DFT results

Crystal  Method  Remark  ΔE per atom for adding monolayer 1 from unstrained bulk metal (< 0 for wetting) [eV]  Layer 2 addition energy per atom, relative to the equilibrium bulk metal [eV]  Layer 3 addition energy per atom, relative to the equilibrium bulk metal [eV]  Areal energy cost of depositing the first monolayer from the bulk metal (negative if favorable) [J/m²]  per-atom atomization energy of the first adsorbed monolayer, to free atoms and the bare substrate [eV]  ΔE_bury per atom (first ML beneath one substrate layer) [eV]
Os grown pseudomorphically on Rh(111)  RPBE  the same calculation in r2SCAN+rVV10 missed its lab check on wetting  0.46  -0.10  0.02  1.14  7.14  -0.43